ZnAuPdMg(110) in F-43m, slab thickness = 8.8 Å; HSE06 hybrid DFT; work function Φ 4.3 eV
Cd₄PbTe₅(100) in Imm2, slab thickness = 9.2 Å; r2SCAN meta-GGA; ionization potential 5.2 eV
Pt₂Ir₃La in P6/mmm, Ba dopant on a La site (Ba(La)), 1/6 substitution; PET-OMAD-S (machine-learned potential); substitution energy 1.5 eV
Zr₆N₂O in Pnnm, neutral B interstitial defect (Bᵢ), 36 atoms/cell; HSE06 hybrid DFT; near-Fermi-level density of states (DOS, window half-width ≈ 0.4 eV) 0.447 states/eV per atom
InGa3Al2P6 in C222, neutral Ga-on-Al antisite, 24-atom cell; r2SCAN+D3(BJ); calculated largest gap near EF 1.851 eV; calculated occupied-unoccupied gap 1.851 eV
Nb₄Ba₅LiO₁₅ in R-3m, neutral native Nb interstitial (Nbᵢ), 25 atoms/cell; r2SCAN+rVV10; near-Fermi-level density of states (DOS, window half-width ≈ 0.4 eV) 0.276 states/eV per atom
Ni₄K₂Te₃Se in Amm2; SevenNet-0 (machine-learned potential); Voigt–Reuss–Hill shear modulus 7.00 GPa; E_Hill 19.18 GPa; frequency of the highest optical mode at Γ in the computed cell 272.9 cm-1; Poisson's ratio (Hill) 0.371; longitudinal wave speed cL in a polycrystal 2.566 km/s; transverse sound velocity vt of the polycrystalline aggregate 1.162 km/s
antimony thiophosphate in C222₁, Si dopant on a Sb site (Si(Sb)), 1/8 substitution; r2SCAN meta-GGA; unit cell dimension a 6.941 Å; length of lattice vector b 9.203 Å; c-axis lattice parameter 9.813 Å; avg. dopant–NN distance (4 neighbors) 2.175 Å; atomic volume change ΔΩ/Ω0 -1.580 %